Computed values

barium silver silicide (Ba2AgSi3) in Fddd, no. 70, V_{Si} center, Wyck. 32h, x/a = 0.11, y/b = 0.3, z/c = 0.88 by r²SCAN with HSE06 band edges (remark: further charges may be stable) → no. of unpaired e⁻ (charge +1) 1, no. of unpaired e⁻ (charge 0) 0.00
ZnGaAsS in R3m, no. 160, V_{As} center by r²SCAN with HSE06 band edges (remark: further charges may be stable) → no. of unpaired e⁻ (charge +1) 0.00, no. of unpaired e⁻ (charge 0) 1, no. of unpaired e⁻ (charge -1) 0.00, no. of unpaired e⁻ (charge -2) 1, no. of unpaired e⁻ (charge -3) 0.00
CaBi2Ta2O9 (calcium bismuth tantalate) in Cmc2_1, no. 36, V_{Ca} center by r²SCAN with HSE06 band edges → no. of unpaired e⁻ (charge -1) 1, no. of unpaired e⁻ (charge -2) 0.00
Zn3(AsO4)2 (zinc arsenate) in P2_1/c, no. 14, N_{O} center, 4e Wyckoff site, (x, y, z) = (0.18, 0.63, 0.75) by r²SCAN with HSE06 band edges → no. of unpaired e⁻ (charge +1) 2, no. of unpaired e⁻ (charge 0) 1, no. of unpaired e⁻ (charge -1) 0.00
silver magnesium indium selenide (AgMg2InSe4) in I-42m, no. 121, N_{Se} center by r²SCAN+rVV10 with HSE06 band edges (remark: further charges may be stable) → no. of unpaired e⁻ (charge 0) 1, no. of unpaired e⁻ (charge -1) 0.00
C11H10Cu2I2N2S in P-1, no. 2, V_{I} center, crystallographic site 2i, (x, y, z) = (0.4, 0.23, 0.56) by r²SCAN+rVV10 with HSE06 band edges (remark: further charges may be stable) → no. of unpaired e⁻ (charge +1) 0.00, no. of unpaired e⁻ (charge 0) 1
Ca2HfZrO6 in P21/c, Ca on Zr's site by r²SCAN with HSE06 band edges (remark: further charges may be stable) → no. of unpaired e⁻ (charge 0) 0.00, no. of unpaired e⁻ (charge -1) 1, no. of unpaired e⁻ (charge -2) 0.00
CuCdAlTe3 in Cm, V on Cu's site by r²SCAN+rVV10 with HSE06 band edges → no. of unpaired e⁻ (charge +1) 3, no. of unpaired e⁻ (charge 0) 4
DyMoO4Cl in C2/m, no. 12, N_{O} center, crystallographic position 8j, x/a = 0.2, y/b = 0.31, z/c = 0.15 by r²SCAN with HSE06 band edges → no. of unpaired e⁻ (charge +1) 0.00, no. of unpaired e⁻ (charge 0) 1, no. of unpaired e⁻ (charge -1) 0.00
Bi6ZnO7(PO4)2 in C2, no. 5, O_{i} center by r²SCAN with HSE06 band edges → no. of unpaired e⁻ (charge +3) 1, no. of unpaired e⁻ (charge +2) 0.00, no. of unpaired e⁻ (charge +1) 1, no. of unpaired e⁻ (charge 0) 0.00, no. of unpaired e⁻ (charge -2) 0.00
calcium lanthanum niobium oxide (Ca2LaNbO6) in Pc, no. 7, W_{Nb} center by r²SCAN with HSE06 band edges → no. of unpaired e⁻ (charge +1) 0.00, no. of unpaired e⁻ (charge 0) 1, no. of unpaired e⁻ (charge -1) 2
TlLaGeSe4 in Pbca, V on Ge's site by r²SCAN+rVV10 with HSE06 band edges → no. of unpaired e⁻ (charge +1) 0.00, no. of unpaired e⁻ (charge 0) 1, no. of unpaired e⁻ (charge -1) 2
Sm(SeO3)Cl in Pnma, F on O's site, site 4c at 0.25 0.25 0.81 by r²SCAN with HSE06 band edges (remark: further charges may be stable) → no. of unpaired e⁻ (charge +1) 0.00, no. of unpaired e⁻ (charge 0) 1, no. of unpaired e⁻ (charge -1) 0.00
FeSe2 (iron diselenide) in Pa-3, no. 205, P_{Se} center by r²SCAN with HSE06 band edges → no. of unpaired e⁻ (charge 0) 1, no. of unpaired e⁻ (charge -1) 0.00
ZnGa4As4S in R3m, Ga vacancy, site 3a at 0 0 0.4 by r²SCAN with HSE06 band edges (remark: further charges may be stable) → no. of unpaired e⁻ (charge -2) 1, no. of unpaired e⁻ (charge -3) 0.00
ZnWO3F2 in Cmcm, no. 63, V_{F} center by r²SCAN with HSE06 band edges (remark: further charges may be stable) → no. of unpaired e⁻ (charge +1) 0.00, no. of unpaired e⁻ (charge 0) 1
Au2O3 (gold(III) oxide) in Fdd2, no. 43, Cu_{i} center by r²SCAN with HSE06 band edges → no. of unpaired e⁻ (charge +2) 1, no. of unpaired e⁻ (charge +1) 0.00, no. of unpaired e⁻ (charge 0) 1
lithium copper oxide (LiCuO) in I4/mmm, no. 139, H_{i} center by r²SCAN with HSE06 band edges → no. of unpaired e⁻ (charge +1) 0.00, no. of unpaired e⁻ (charge 0) 1, no. of unpaired e⁻ (charge -1) 0.00
sodium magnesium telluride (Na14Mg2Te9) in P-3, no. 147, Mg_{i} center by r²SCAN+rVV10 with HSE06 band edges (remark: further charges may be stable) → no. of unpaired e⁻ (charge +2) 0.00, no. of unpaired e⁻ (charge +1) 1, no. of unpaired e⁻ (charge 0) 0.00
Sr2Ge3O8 in C2/m, no. 12, Cl_{O} center, crystallographic site 4i, (x, y, z) = (0.4, 0, 0.53) by r²SCAN with HSE06 band edges (remark: further charges may be stable) → no. of unpaired e⁻ (charge +1) 0.00, no. of unpaired e⁻ (charge 0) 1
K4ZnAs2 in R-3m, As on Zn's site by r²SCAN+rVV10 with HSE06 band edges → no. of unpaired e⁻ (charge +1) 0.00, no. of unpaired e⁻ (charge 0) 1
SrAlF5 in P21/c, Be on Al's site, site 4e at 0.3 0.21 0.66 by r²SCAN with HSE06 band edges → no. of unpaired e⁻ (charge 0) 1, no. of unpaired e⁻ (charge -1) 0.00
Ga5As3Se3 in Pmm2, no. 25, As_{Ga} center, 1a (0, 0, 0) by r²SCAN+rVV10 with HSE06 band edges (remark: further charges may be stable) → no. of unpaired e⁻ (charge +1) 1, no. of unpaired e⁻ (charge 0) 0.00
ferroelectric lithium niobate, La_{Li} center by r²SCAN with HSE06 band edges (remark: further charges may be stable) → no. of unpaired e⁻ (charge +3) 1, no. of unpaired e⁻ (charge +2) 0.00, no. of unpaired e⁻ (charge +1) 1
AlN (aluminum nitride) in F-43m, no. 216, N_{i} center by r²SCAN with HSE06 band edges (remark: further charges may be stable) → no. of unpaired e⁻ (charge +3) 0.00, no. of unpaired e⁻ (charge +2) 1, no. of unpaired e⁻ (charge +1) 2, no. of unpaired e⁻ (charge 0) 1, no. of unpaired e⁻ (charge -1) 0.00
SnGeS3 in P2_1/c, no. 14, In_{Sn} center by r²SCAN+rVV10 with HSE06 band edges → no. of unpaired e⁻ (charge +1) 0.00, no. of unpaired e⁻ (charge 0) 1, no. of unpaired e⁻ (charge -1) 0.00
AgBi2InS5 in Cmc21, In on Bi's site, site 4a at 0 0.35 0.28 by r²SCAN with HSE06 band edges (remark: further charges may be stable) → no. of unpaired e⁻ (charge 0) 0.00, no. of unpaired e⁻ (charge -1) 1, no. of unpaired e⁻ (charge -2) 0.00
SiSe2 in I-42d, P on Si's site by r²SCAN+rVV10 with HSE06 band edges (remark: further charges may be stable) → no. of unpaired e⁻ (charge +1) 0.00, no. of unpaired e⁻ (charge 0) 1, no. of unpaired e⁻ (charge -1) 0.00, no. of unpaired e⁻ (charge -3) 0.00
Ba3Te2O9 in P63/mmc, Y on Ba's site, site 4f at 1/3 2/3 0.56 by r²SCAN with HSE06 band edges → no. of unpaired e⁻ (charge +1) 0.00, no. of unpaired e⁻ (charge 0) 1, no. of unpaired e⁻ (charge -1) 0.00
h-BN in P63/mmc, Al on B's site by r²SCAN+rVV10 with HSE06 band edges (remark: further charges may be stable) → no. of unpaired e⁻ (charge +1) 1, no. of unpaired e⁻ (charge 0) 0.00, no. of unpaired e⁻ (charge -2) 0.00
CaBi6V4O20 in P-1, Bi vacancy, site 2i at 0.35 0.13 0.52 by r²SCAN with HSE06 band edges → no. of unpaired e⁻ (charge +2) 1, no. of unpaired e⁻ (charge +1) 0.00, no. of unpaired e⁻ (charge -3) 0.00
barium lanthanum zinc sulfide (BaLa2ZnS5) in I4/mcm, no. 140, vanadium on the zinc site by r²SCAN with HSE06 band edges (remark: further charges may be stable) → no. of unpaired e⁻ (charge +3) 0.00, no. of unpaired e⁻ (charge +2) 1, no. of unpaired e⁻ (charge +1) 2, no. of unpaired e⁻ (charge 0) 3